Calculated properties

crystal; symmetry; system; theory; remark; result
CrB-type TaB; -; -; RPBE + Boltzmann transport; the same calculation in r2SCAN missed its lab check; "ρph along the a axis at 295 K 12.4 uOhm cm; ρph along the b axis at 295 K 8.67 uOhm cm; phonon-limited electrical resistivity along c at 295 K 8.28 uOhm cm; ρph,avg at 295 K (average over directions) 9.47 uOhm cm"
orthorhombic TaNiB; #63; unit cell chosen so that c < a < b; r2SCAN + Boltzmann transport with electron-phonon scattering; this method missed its lab check; "ρph along the a axis at 295 K 13.0 uOhm cm; ρph along the b axis at 295 K 67.3 uOhm cm; phonon-limited electrical resistivity along c at 295 K 16.7 uOhm cm; resistivity due to phonon scattering at T = 295 K (1/σ_avg, with σ averaged over directions) 19.8 uOhm cm; EMFP at 295 K (ρλ product / phonon-limited resistivity) 7.86 nm"
cubic LiPdGa2; #225; -; RPBE + Boltzmann transport with electron-phonon scattering; the same calculation in r2SCAN missed its lab check; "resistivity due to electron-phonon scattering at 295 K 13.3 uOhm cm; EMFP at 295 K (ρλ product / phonon-limited resistivity) 7.71 nm"
SrGe2; P-3m1; -; r2SCAN + Boltzmann transport with electron-phonon scattering; this method missed its lab check; "ρph along the a axis at 295 K 44.1 uOhm cm; phonon-limited electrical resistivity along c at 295 K 121 uOhm cm; resistivity due to phonon scattering at T = 295 K (1/σ_avg, with σ averaged over directions) 55.9 uOhm cm; EMFP at 295 K (ρλ product / phonon-limited resistivity) 19.6 nm"
antifluorite Rh2P; -; -; r2SCAN + Boltzmann transport with electron-phonon scattering; this method missed its lab check; "resistivity due to electron-phonon scattering at 295 K 3.88 uOhm cm; EMFP at 295 K (ρλ product / phonon-limited resistivity) 24.8 nm"
AlB2-type MgB2; P6/mmm; -; r2SCAN + Boltzmann transport with electron-phonon scattering; this method missed its lab check; "ρph along the a axis at 295 K 6.38 uOhm cm; phonon-limited electrical resistivity along c at 295 K 6.02 uOhm cm; resistivity due to phonon scattering at T = 295 K (1/σ_avg, with σ averaged over directions) 6.26 uOhm cm; EMFP at 295 K (ρλ product / phonon-limited resistivity) 15.1 nm"
cubic ScNi2; #227; -; r2SCAN + Boltzmann transport with electron-phonon scattering; this method missed its lab check; "resistivity due to electron-phonon scattering at 295 K 26.7 uOhm cm; EMFP at 295 K (ρλ product / phonon-limited resistivity) 5.23 nm"
CaF2-type PtAl2; -; -; PBEsol + Boltzmann transport with electron-phonon scattering; the same calculation in r2SCAN missed its lab check; "resistivity due to electron-phonon scattering at 295 K 6.59 uOhm cm; EMFP at 295 K (ρλ product / phonon-limited resistivity) 12.4 nm"
ScAg4; I4/m; -; r2SCAN + Boltzmann transport with electron-phonon scattering; this method missed its lab check; "ρph along the a axis at 295 K 9.86 uOhm cm; phonon-limited electrical resistivity along c at 295 K 9.46 uOhm cm; resistivity due to phonon scattering at T = 295 K (1/σ_avg, with σ averaged over directions) 9.72 uOhm cm; EMFP at 295 K (ρλ product / phonon-limited resistivity) 16.6 nm"
hexagonal RhB; -; -; r2SCAN + Boltzmann transport; this method missed its lab check; "ρph along the a axis at 295 K 8.57 uOhm cm; phonon-limited electrical resistivity along c at 295 K 5.63 uOhm cm; ρph,avg at 295 K (average over directions) 7.30 uOhm cm"
L12 Al3Zr; #221; -; PBEsol + Boltzmann transport with electron-phonon scattering; the same calculation in r2SCAN missed its lab check; "resistivity due to electron-phonon scattering at 295 K 9.13 uOhm cm; EMFP at 295 K (ρλ product / phonon-limited resistivity) 10.4 nm"
D022 Al3Ta; I4/mmm; -; RPBE + Boltzmann transport with electron-phonon scattering; the same calculation in r2SCAN missed its lab check; "ρph along the a axis at 295 K 26.5 uOhm cm; phonon-limited electrical resistivity along c at 295 K 26.4 uOhm cm; resistivity due to phonon scattering at T = 295 K (1/σ_avg, with σ averaged over directions) 26.5 uOhm cm; EMFP at 295 K (ρλ product / phonon-limited resistivity) 20.8 nm"
L10 PdCd; -; -; r2SCAN + Boltzmann transport with electron-phonon scattering; this method missed its lab check; "ρph along the a axis at 295 K 4.31 uOhm cm; phonon-limited electrical resistivity along c at 295 K 2.21 uOhm cm; resistivity due to phonon scattering at T = 295 K (1/σ_avg, with σ averaged over directions) 3.28 uOhm cm; EMFP at 295 K (ρλ product / phonon-limited resistivity) 35.4 nm"
orthorhombic ZrSi2; #63; -; r2SCAN + Boltzmann transport; this method missed its lab check; "ρph along the a axis at 295 K 14.4 uOhm cm; ρph along the b axis at 295 K 33.5 uOhm cm; phonon-limited electrical resistivity along c at 295 K 12.0 uOhm cm; ρph,avg at 295 K (average over directions) 16.4 uOhm cm"
cubic BaCd; #221; -; RPBE + Boltzmann transport with electron-phonon scattering; the same calculation in r2SCAN missed its lab check; "resistivity due to electron-phonon scattering at 295 K 25.3 uOhm cm; EMFP at 295 K (ρλ product / phonon-limited resistivity) 6.93 nm"
B11 TiCu; -; -; RPBE + Boltzmann transport with electron-phonon scattering; the same calculation in r2SCAN missed its lab check; "ρph along the a axis at 295 K 17.2 uOhm cm; phonon-limited electrical resistivity along c at 295 K 23.9 uOhm cm; resistivity due to phonon scattering at T = 295 K (1/σ_avg, with σ averaged over directions) 19.0 uOhm cm; EMFP at 295 K (ρλ product / phonon-limited resistivity) 6.08 nm"